{"formula": "B4 magnesium oxide", "case": "(10-10) slab, slab thickness = 8.6 Å", "xc": "MS2", "electron affinity (EA) [eV]": 2.40, "experimental value": "MgO (Fm-3m): electron affinity 0.85 eV"}